Computed values

Compound	Space group	System	Method	Remark	Result	measured
orthorhombic SiSSe	Ima2	+2% (010) biaxial strain	HSE06+D3	-	longest distance from Se to its first shell of neighbours 2.275 Å	-
LaYO2	R-3m	-	MACE-MPA-0 (machine-learned potential)	-	volume 21.2 Å³ per atom	-
rhombohedral Zn₂Ga₂O₅	R3m	+1.5% (101̄0) biaxial strain	DFT (r2SCAN)	-	volume 11.0 Å³ per atom	-
Au3Sn6BiSb2	C2/m	-0.75% uniaxial strain along [001]	hybrid DFT (HSE06)	-	density of states within about 0.4 eV of the Fermi level 0.395 states/eV per atom; energy relative to the unstrained cell 0.153 meV/atom; uniaxial stress, positive in tension -0.362 GPa	-
monoclinic IrPt₂Al₂	C2/m	-	MACE-MPA-0 (machine-learned potential)	-	highest zone-centre vibration of the computed cell 369.6 cm⁻¹	-
Na2HgBr2I2	P1	-	DFT (r2SCAN)	-	hole mass (harmonic mean over directions) 1.249 m_e	-
monoclinic Ca₂Sn₃O₈	C2/m	-	PET-OMAD-S (machine-learned potential)	-	volume 13.8 Å³ per atom	-
orthorhombic ZrGe	Cmcm	+3% (001) biaxial strain	DFT (r2SCAN)	-	longest distance from Zr to its first shell of neighbours 3.124 Å; strain normal to the (001) plane -2.328 %	-
Zn2SiO4	I-42d	-	hybrid DFT (HSE06)	doubtful: it includes the strain energy of another functional's geometry	formation energy -2.18 eV per atom	Zn2SiO4 (trigonal, R-3): formation enthalpy = -1642 kJ/mol, or -2.431 eV/atom
orthorhombic HfSi₂C₃	Imm2	-	hybrid DFT (HSE06)	-	lowest optical phonon at the zone centre (negative if imaginary) 164.1 cm⁻¹	-
CaLa2GeO	P4/mmm	-	DFT (r2SCAN)	-	resistivity times mean free path, ρλ (along c) 13.64 10⁻¹⁶ Ω m²	-
tetragonal K₂NaNbO₄	I4̄	-	MGGAC	-	calculated band gap 4.83 eV	-